Simulation summary

formula; symmetry; functional; rigidity modulus [GPa]; elastic modulus (E) [GPa]
Br2O5; P2_1/c; r2SCAN+rVV10; 7; 19
Mo2O5; P-1; r2SCAN+U; 30; 73